Mg5AgIn4 (P4/mmm)
functional: PET-OMat-S (machine-learned potential)
shear modulus (Hill average): 14.16 GPa
Young's modulus (Hill average): 38.42 GPa
elastic constant C11: 60.47 GPa
elastic constant C12: 39.44 GPa
elastic constant C13: 33.36 GPa
elastic constant C33: 70.05 GPa

SbAs3N4O4 (P1)
functional: MACE-MPA-0 (machine-learned potential)
shear modulus (Hill average): 15.97 GPa
Young's modulus (Hill average): 38.80 GPa
highest zone-centre vibration of the computed cell: 914.5 cm⁻¹
energy of mixing from SbNO and AsNO in the Cc structure: 7.513 meV/atom
Poisson's ratio (Hill average): 0.215
longitudinal speed of sound in a polycrystal: 3.441 km/s